When an intermediate of the gas-phase ligand exchange AlF3 + In(CH3)3 → Al(CH3)F2 + In(CH3)2F (singlet, with both the old and the new bonds) is calculated with ωB97X-D3(BJ), the indium–fluorine distance for the bond that the reaction forms is 2.22 Å and the Mayer bond order of the In–F bond formed in the reaction is 0.23. We ran ωB97X-D3(BJ) on the activated complex through which In(C2H5)2F and Zn(C2H5)2 exchange ligands in the gas phase to form In(C2H5)3 and Zn(C2H5)F (via the spin-singlet route) and found that its d(In–F) of the breaking bond is 2.29 Å, its Mayer bond order of the breaking In–F bond is 0.16, its d(Zn–C) of the breaking bond is 2.77 Å, its Mayer bond order of the breaking Zn–C bond is 0.12, its In···C separation in the nascent bond is 2.21 Å and its Mayer bond order between the bond-forming In and C atoms is 0.86.